Compound, Symmetry, Method, Remark, Result
GdAs31Te16Se32, Cm, r2SCAN+rVV10, the magnetic order is undecided, maximum on-site magnetic moment 7.01 Bohr magnetons; spontaneous magnetization 0.04 T; FM stabilisation energy against the most favourable competing order 0.0 meV per magnetic atom
Ni4PbCa9Li2Si8O32, No. 1, r2SCAN, the magnetic order is undecided, maximum on-site magnetic moment 1.66 Bohr magnetons; spontaneous magnetization 0.07 T; FM stabilisation energy against the most favourable competing order -1 meV per magnetic atom
Pt24Mn7Ce, No. 221, r2SCAN, -, maximum on-site magnetic moment 4.13 Bohr magnetons; spontaneous magnetization 0.78 T; abs((N_↑ − N_↓)/(N_↑ + N_↓)) at EF 17 %; FM stabilisation energy against the most favourable competing order 14 meV per magnetic atom
CuNi2Co2, No. 164, r2SCAN, the magnetic order is undecided, maximum on-site magnetic moment 1.93 Bohr magnetons; spontaneous magnetization 0.00 T; abs((N_↑ − N_↓)/(N_↑ + N_↓)) at EF 0.00 %; FM stabilisation energy against the most favourable competing order 0.0 meV per magnetic atom